Computed values

r²SCAN+rVV10 gives a free-standing (110) slab of polar orthorhombic (Pca21) HfO₂ with 8 cation layers (c-axis polarization, 3 HCl added to each side of the slab, in-plane cell area 36 Å²) (remark: not checked against measurements) a normalised mid-film polar displacement δ/δ_bulk along the bulk displacement direction of 92 %, a magnitude of the in-plane cation–anion polar displacement at the film center of 0.265 Å and a magnitude of the out-of-plane cation–anion polar displacement at the film center of 0.001 Å. r²SCAN+rVV10 predicts that a free-standing (010) slab of polar orthorhombic (Pca21) ZrO₂ with 6 cation layers (c-axis polarization, 2 HF added to each side of the slab, in-plane cell area 27 Å²) (remark: not checked against measurements) has a normalised mid-film polar displacement δ/δ_bulk along the bulk displacement direction of 73 %, a magnitude of the in-plane cation–anion polar displacement at the film center of 0.211 Å and a magnitude of the out-of-plane cation–anion polar displacement at the film center of 0.001 Å. r²SCAN+rVV10 gives a free-standing (101) film of 8 cation layers cut from polar orthorhombic (Pca21) Hf0.5Zr0.5O2 (polar axis c, Hf and Zr in alternate planes, 1×2 cell, with 1 × (F⁻ added on the positive face and O replaced by F on the negative face) per 74 Å² cell) (remark: not checked against measurements) a normalised mid-film polar displacement δ/δ_bulk along the bulk displacement direction of 81 %, a magnitude of the in-plane cation–anion polar displacement at the film center of 0.191 Å and a cation off-centering with respect to the anion sublattice in the middle of the film, toward the positive face of 0.140 Å.